First-principles data

[PET-OMat-S (machine-learned potential)] Sc2PBi (P63/mmc), Sb on the Bi site, 1-in-8 replacement: substitution energy = -0.48 eV
[N12] RaWF6(11-20) surface (R-3m), 11.4 Å thick film: density of states within about 0.2 eV of the Fermi level = 1.689 states/eV per atom
[DFT (r2SCAN)] Y6Al2C(111) surface (Fm-3m), 5.5 Å thick film: work function = 3.68 eV
[hybrid DFT (HSE06)] V3W2Mo3(010) surface (Immm), 6.5 Å thick film: density of states within about 0.2 eV of the Fermi level = 0.791 states/eV per atom
[PET-OMat-S (machine-learned potential)] BaPd2Ge (P63/mmc), (11-20) surface, 10.9 Å film: surface energy = 0.70 J/m²
[MACE-MPA-0 (machine-learned potential)] La2NiRuO6 (P21/c), (010) surface, 11.3 Å film: surface energy = 1.11 J/m²
[DFT (r2SCAN)] rock-salt InSe, Na on the In site, 1-in-16 replacement: density of states within about 0.4 eV of the Fermi level = 0.394 states/eV per atom
[MS-PBEl] TaIrCu4 (F-43m): calculated band gap = 0.00 eV
[DFT (r2SCAN)] NbPtAg4 (P2/m): volume = 16.9 Å³ per atom
[DFT (r2SCAN)] Be2Nb3 (P4/mbm), V substituting for Nb (12-fold site), 1 in 18: substitution energy = 0.25 eV
[BEEF-vdW] BaSbAsO6 (P312): calculated band gap = 3.37 eV
[hybrid DFT (HSE06)] KLiS (P63/mmc): calculated smallest direct gap = 3.772 eV